DFT results

Calculations on SiH4 adsorbed on Si-terminated tetragonal WSi2(112) precovered with 9.6 CO per nm² (1.24 nm² cell) with rev-vdW-DF2 (remark: the surface itself rearranges; the layer rearranges into a lower form than its reference; the layer has a lower arrangement that the search missed; the search may have missed a lower arrangement of the layer; may include a further rebuilding of the surface; the layer is metastable) yield a net Bader charge on the adsorbate of 0.06 e, a work function change on adsorption of -0.25 eV and a highest harmonic wavenumber of the adsorbate of 2213 cm-1.